Q: What does r²SCAN with a full core hole give for an O atom (neighbours Ga at 1.84 Å (which has 4 O), In at 2.02 Å (4 O), In at 2.32 Å (6 O)) in a-In–Ga–Zn–O with cation ratio In:Ga:Zn = 1:2:1 (defect-free, melt-quenched sample 6, broadened by 1 eV, energy scale aligned to the experimental peak of ZnO) (remark: not checked against measurements; a learned potential made the glass)?
A: The maximum cross-section σ_max of the 1st of 5 O K-edge absorption peaks is 1.24 Mb, the O K-edge absorption cross section at the 2nd of 5 peaks is 0.66 Mb, the O K-edge absorption cross section at the 3rd of 5 peaks is 0.76 Mb, the O K-edge absorption cross section at the 4th of 5 peaks is 0.57 Mb and the O K-edge absorption cross section at the 5th of 5 peaks is 0.45 Mb.

Task: estimate the harmonic transition-state theory on rev-vdW-DF2 result for the reaction N2H4* → 2 NH2* on Ir(111) precovered with 1.9 (Cp) per nm² (1.61 nm² cell) (remark: this method missed its lab check on clean surfaces' barriers; the layer rearranges into a lower form than its reference; the layer has a lower arrangement that the search missed).
Answer: log10 of the backward rate constant in site⁻¹ s⁻¹ at 300 °C and unit coverages 2.0

Task: estimate the DD-r²SCAN result for a C dopant on an O site (C_{O}) in A-type La2O3 (spin-polarized, total moment 0 μB at charge state +6 and 1 μB at charge state +5, not the lowest-energy structure but a metastable one at charge state +5) (remark: it has rearranged away from the named sites; one charge is never the lowest (negative U); an unsure charge correction; the host also self-traps holes; such values missed their lab check).
Answer: vertical transition energy for radiative hole capture, initial charge state +5 2.33 eV and optical ionization energy (vertical) for hole detrapping from charge +6 4.69 eV

Q: What does TASK give for interstitial oxygen near the interface between amorphous SiO2 and the underlying amorphous InGaZnO4 (5.1 Å deep into amorphous InGaZnO4 (interface 1), Q = +2 bonded to 1 O, Q = 0 bonded to 1 Ga + 1 In + 1 Zn) (remark: one site in one model; the glass itself may hold the carrier; includes a wider rearrangement of the stack; the defect moves or rebonds away from this site; not converged with the cell's size; its depth differs with its charge; the same calculation in HSE06 missed its lab check)?
A: The trap energy ET − EV for the +2/0 transition, with respect to the a-InGaZnO4 valence band is 0.98 eV.

Q: What does DD-PBE0 on HSE06 geometries give for Si on Ga's site next to a vacancy of Ga in zinc-blende GaP (F-43m) (charge 0, spin 1, about Cs symmetry, nucleus: P with 1 Si at 2.23 Å and 2 Ga at 2.38 Å, 3.69 Å from the atom with the most spin) (remark: rough, as it's sensitive to the k-mesh; the isotropic part lacks core polarization)?
A: The isotropic hfcc a(³¹P) is 46.8 MHz and the anisotropic part of the ³¹P hyperfine tensor, (A∥ − a_iso)/2 is 10.2 MHz.

Q: What does r²SCAN give for vacancy-mediated migration of Hf in CNTi2 (I41/amd, tetragonal) (ordered alloy, substitutional on the Ti site, paired with a Ti vacancy)?
A: The Bader charge on Hf at the saddle point is 2.11 e, the magnetic moment of Hf at the transition state is 0 Bohr magnetons, the relaxation volume ΔV_rel at the transition state is 9.9 Å³, the shortest Hf-N interatomic distance at the saddle point is 2.16 Å and the shortest Hf-C interatomic distance at the saddle point is 2.17 Å.

Q: What does PBEsol on rescaled r²SCAN geometries give for Cl at an interstitial site (Cl_{i}) in NTa (P-6m2, hexagonal) (energetically most favorable site, Cl dislodges N and takes its place, 6 Ta and 4 N around Cl, host N moved off regular sites, for HCl decomposing to dissolved Cl and free H2) (remark: not checked against measurements; the small cell strains the interstitial, raising its energy)?
A: The solution energy E_sol excluding zero-point energy is 9.82 eV and the dissolution energy with r2SCAN zero-point correction is 9.86 eV.

Task: estimate the HSE result for ZrO2 with the monoclinic P21/c structure and dual cation substitution by Mg (6.25%) and W (6.25%) (no applied stress, one SQS realization with cell contents Zr28Mg2W2O64).
Answer: εr^S (static, mean) 20.5, smallest principal value of εr^S (static) 16.7, intermediate principal value of the clamped static dielectric tensor 21.5 and ε_max^S (static, largest principal value) 23.1

Q: What does DD-PBE0 on HSE06 geometries give for a defect pair of a C dopant on an Al site and a Ca dopant on an Al site (C_{Al}–Ca_{Al}) in α-Al2O3 (charge -3, spin 1/2, about C1 symmetry, nucleus: Al with 3 O at 1.77 to 1.86 Å and 1 C at 2.04 Å, 2.04 Å from the atom with the most spin) (remark: the sign means little, as η is near 1)?
A: The quadrupole coupling constant CQ(²⁷Al) is 6.27 MHz.

Task: estimate the rev-vdW-DF2//r²SCAN+rVV10 result for the reaction Mn(CF3COO)2* → Mn vacancy + Mn(CF3COO)2(g) at a top Mn atom (originally bonded to 5 Cl) on MnCl2(10-14) facet (1.58 nm² supercell) (remark: not checked against measurements).
Answer: E_des of the etch product 2.33 eV

Task: estimate the r²SCAN result for a suspended (111)-oriented film, 1.93 nm in thickness, of CTa (Fm-3m, cubic) (15 atomic planes, top and bottom surfaces terminated by tantalum) (remark: not checked against measurements).
Answer: E − E_bulk per atom (0 K, μ of excess atoms set to that of metallic Ta) 0.144 eV/atom and E_excess/A_nominal at 0 K (surplus atoms vs. metallic Ta) 2.00 J/m²

Q: What does HISS give for a defect pair of a P dopant on a Si site and a Si vacancy (P_{Si}–V_{Si}) in zinc blende GeSi (ordered alloy, total magnetic moment 2 μB for q = -1 and 1 μB for q = -2) (remark: the same atoms are lower as another defect; the spin is unsure; such values missed their lab check)?
A: The vertical optical transition energy for electron ionization at q = -2 is 0.45 eV, the vertical transition energy for radiative hole capture, initial charge state -2 is 0.90 eV and the optical ionization energy (vertical) for hole detrapping from charge -1 is 1.32 eV.

Q: What does r²SCAN give for cubic BN (F-43m) doped with S on 3.12% of the N sites (2.7×10²¹ cm⁻³) (periodic impurity array (q = 0), undoped r2SCAN latt. params., site sym. -43m) (remark: not checked against measurements)?
A: The average bond length around S is 1.778 Å, the displacement of the S atom from its ideal lattice site is 0.00 Å and the mean NN distance dNN of the replaced atom (undoped host) is 1.563 Å.

Q: What does PBEsol on HSE06 geometries give for a defect pair of a N dopant on an O site and a Ti dopant on a Mg site (N_{O}–Ti_{Mg}) in periclase (MgO) (charge +2, spin 1/2, about C2v symmetry, nucleus: Mg with 5 O at 2.03 to 2.17 Å and 1 N at 2.18 Å, 2.18 Å from the atom with the most spin, mean of 4 alike)?
A: The ²⁵Mg NQCC is 2.29 MHz and the ∫(ρ↑ − ρ↓) dV over the atom's Voronoi cell is 0.009 electrons.

Task: estimate the GGA-PBEsol result for the band of the symmetric N-C stretch of CH3 bonded to N (4 modes per cell) at the reacting site after the step Hf(NMe2)4 → Hf(NMe2)3* + NMe2* on clean Ru(0001) (1.0 nm² surface cell) (remark: the product may have lower forms).
Answer: mean internuclear distance r of the bonds taking part in the stretch 1.454 Å

Task: estimate the harmonic transition-state theory on RPBE//rev-vdW-DF2 result for the reaction Cu(Me-amd)* → Cu* + Me-amd* on Al-terminated θ-CuAl2(001) precovered with 16.4 H per nm² (1.46 nm² cell, Me-amd: N,N'-dimethylacetamidinate) (remark: the surface itself rearranges; the layer rearranges into a higher form than its reference, and a lower one may exist; an adsorbed state may be short-lived; it may split as it lands; the saddle has no imaginary mode on a rigid slab; the search may have missed a lower arrangement of the layer; may include a further rebuilding of the surface; may be too fast, as any rise to the separated fragments isn't counted).
Answer: log10 of the forward rate constant in s⁻¹ at 200 °C 10.8, log10 of the forward rate constant in s⁻¹ at 300 °C 11.2 and log10 of the forward rate constant in s⁻¹ at 400 °C 11.5